Computed values

AuInO2 (#166) was studied in SevenNet-l3i5 (machine-learned potential), where its shear modulus (Hill average) equals 31.04 GPa, its Young's modulus (Hill average) equals 85.71 GPa, its highest zone-centre vibration of the computed cell equals 575.2 cm⁻¹, its Poisson's ratio (Hill average) equals 0.381, its longitudinal speed of sound in a polycrystal equals 4.174 km/s and its transverse speed of sound in a polycrystal equals 1.832 km/s.
SnTiH6 (Fm-3m) was studied in r²SCAN, where its volume equals 13.0 Å³ per atom.
Within AK13, L12 Pd3Sn (#221) (+3% biaxial strain parallel to (111), zero out-of-plane strain) is found to have a reflectance at 589 nm of 67.28 %, a refractive index at 589 nm of 2.623, an extinction coefficient at 589 nm of 4.352, a refractive index at 193 nm of 1.187 and an extinction coefficient at 193 nm of 1.645.
Within PBEsol+SOC, CmPd3 (#221) (uniaxial strain ε = +3% along [110]) is found to have a density of states within about 0.4 eV of the Fermi level of 0.725 states/eV per atom, a largest spin moment on one atom of 6.414 μB and a largest orbital moment on one atom, in size of 0.058 μB.
Mo3VSe4Te4 (#6) was studied in PBEsol+DMFT, where its computed band gap equals 0.00 eV.
Within r²SCAN, LaMo2SiGeC (P4mm) is found to have a volume of 16.7 Å³ per atom.
HfSnPtSe6 (P3m1) was studied in HSE06+D3(BJ), where its computed smallest direct gap equals 1.673 eV.
MgCu2F12 (#115) (at a pressure of 0.5 GPa) was studied in r²SCAN+D3(BJ), where its hole mass (harmonic mean over directions) equals 1.890 m_e.
Within MS-PBEl, LaCuSn2 (#63) (remark: doubtful: it includes the strain energy of another functional's geometry) is found to have a formation energy of -0.63 eV per atom.
Within PBEsol, infinite-layer SrCuO2 (P4/mmm) (at 8 GPa) is found to have a density of states within about 0.2 eV of the Fermi level of 0.172 states/eV per atom and a mean Fermi velocity of 6.879 10⁵ m/s.
CuAu-ordered CuGaS2 (P-4m2) was studied in WC, where its hole mass (harmonic mean over directions) equals 0.322 m_e, its shear modulus (Hill average) equals 35.32 GPa, its Young's modulus (Hill average) equals 93.50 GPa, its elastic constant C11 equals 143.8 GPa and its elastic constant C12 equals 47.38 GPa. Experiment gives CuGaS2 (chalcopyrite, I-42d) a hole mass of 0.69 m_e.
Within rVV10, C10Br8N2 (#14) (remark: without LO-TO splitting) is found to have a highest zone-center phonon frequency of 2078 cm⁻¹.
Ga2InB3N6 (#189) was studied in SOGGA (remark: doubtful), where its hole mass (harmonic mean over directions) equals 0.434 m_e.
rock-salt TaC (Fm-3m) (-3.6% biaxial strain in the (111) plane) was studied in r²SCAN, where its lattice constant a equals 4.395 Å, its density equals 15.14 g/cm³, its mean distance to the nearest neighbour equals 2.197 Å, its shortest distance from Ta to its first shell of neighbours equals 2.197 Å, its longest distance from Ta to its first shell of neighbours equals 2.197 Å and its strain normal to the (111) plane equals 2.572 %. As measured, unstrained TaC (B1 (NaCl), Fm-3m) has a = 4.455 Å (MC_x). As measured, unstrained TaC (face-centred cubic, Fm-3m) has a density of 14.3 g/cm³.
Na2HPSe4 (#1) (fixed Cu2HPSe4 cell) was studied in HSE06, where its computed band gap equals 2.48 eV.
Within HSE06, Ta2Co7 (#12) is found to have a computed band gap of 0.00 eV.